compound & symmetry & functional & result \\
\hline
AuSb$_{3}$S & P2$_{1}$/m & HSE06 hybrid DFT & theoretical energy gap 0.00 eV \\
Ti$_{5}$Ni$_{3}$ & I4/mcm & r2SCAN meta-GGA & volume 14.3 Å³ per atom \\
K$_{4}$InNp$_{3}$Se$_{8}$ & R-3m & r²SCAN+rVV10 & electronic DOS at the Fermi energy 0.11 per eV per atom \\
ZrTi4In3 & P4/mmm & r2SCAN meta-GGA & Im ε$_{inter}$ at ħω = 3 eV 13; Im ε$_{inter}$ at ħω = 5 eV 12 \\